Calculated properties

formula & space group & case & method & result \\
\hline
Cr₂As (100) & P4/nmm & 10.5-Å-thick slab & r²SCAN & surface energy per unit area 0.26 J/m^2 \\
Sc₃Au₂Cu & P3̄m1 & - & PET-OMAD-S (machine-learned potential) & bulk modulus 103 GPa \\
ordered Sn₀.₁Ge₀.₃Si₀.₆ & Imm2 & - & vdW-DF2 & calculated largest energy gap near the Fermi level 0.328 eV; calculated E_gap (HOMO-LUMO) 0.328 eV \\
CoRhSb4 & Pc & - & r²SCAN & mean atomic volume 21.1 Å^3/atom \\